Q: What does DFT-r2SCAN give for a Cd-for-Ga substitution (CdGa) in GaAlNP [Pmm2] (1 in every 8 substituted)?
A: The density of states N(E) averaged over approximately E_F ± 0.4 eV is 0.106 states/eV per atom.

Experiment gives bulk AlSb (sphalerite, F-43m) a band gap of 1.58 eV (300 K, indirect).
Q: What does HSE06@PBE give for the (110) facet of cubic AlSb (17.6-Å-thick slab)?
A: The calculated E_gap is 1.3 eV.

Task: estimate the DFT-PBE result for the (100) facet of SrPd2As2 [P4/nmm] (4.5-Å-thick slab).
Answer: ⟨d_NN⟩ 2.621 Å, slab thickness between the outermost nuclei 2.860 Å and shortest interatomic distance 2.498 Å

Q: What does DFT (LDA) give for TiNbW2Al12 [I4/mmm]?
A: The density of states N(E) averaged over approximately E_F ± 0.4 eV is 0.332 states/eV per atom.

Q: What does DFT-PBEsol give for the (0001) facet of Ga2Se3 [P6_122] (6.4-Å-thick slab)?
A: The surface energy σ is 0.0 J m-2.

Task: estimate the DFT-PBEsol result for a free-standing 2D crystal of GeSc2Te4.
Answer: electron affinity (EA) 4.6 eV

Task: estimate the DFT-PBE result for the (11-20) facet of Al3N2As [P3m1] (6.5-Å-thick slab).
Answer: IP 4.4 eV

Q: What does DFT-r2SCAN give for a free-standing 2D crystal of 1T-PtSe2 (3L) (remark: doubtful)?
A: The workfunction is 4.8 eV.

Task: estimate the DFT-PBEsol result for ordered In0.25Ga0.25Al1.5BAs3 [P1] (remark: doubtful: it includes the strain energy of another functional's geometry).
Answer: E_mix (ref. GaAl3B2As6 and InAl3B2As6, both Cm) 1.031 meV per atom

Q: What does PW91 give for a neutral Ga vacancy in Sc3Ga2N5 [C2/m] (30-atom cell)?
A: The calculated maximum gap around the Fermi energy is 1.419 eV and the calculated E_LUMO − E_HOMO is 0.000 eV.

Q: What does DFT-PBEsol give for the (100) facet of ordered K0.6Na0.4Cl [Immm] (8.3-Å-thick slab)?
A: The electron affinity (EA) is 1.6 eV.

Task: estimate the DFT-PBE result for neutral interstitial C (C_i) in rocksalt TiC (32-atom simulation cell).
Answer: density of states N(E) averaged over approximately E_F ± 0.4 eV 0.183 states/eV per atom

In experiments on Au (Fm-3m), the mean surface energy is 1.41 J/m² (near melting point).
Task: estimate the EAM (force field) result for the (001) facet of face-centered cubic Au (8.3-Å-thick slab).
Answer: surface energy σ 1.3 J m-2

Q: What does DFT-PBE give for a neutral Si-site vacancy (VSi) in ordered Sn0.25Si0.25Ge0.5 [I-42d] ((001) biaxial strain ε = -3%, 32-atom cell, relative to the pure elements) (remark: doubtful: it includes the strain energy of another functional's geometry)?
A: The ΔE_f is 1.0 eV.

Task: estimate the HSE06+D3(BJ) result for TlAlPAs [P3m1].
Answer: calculated lowest direct bandgap 0.493 eV

Task: estimate the DFT-PBE result for the (010) surface of YAl3N4 [Cm] (6.6 Å film).
Answer: IP 4.4 eV